[r²SCAN] NdRh3C (Pm-3m), (111) surface, ending in NdRh3 over C: workfunction = 4.01 eV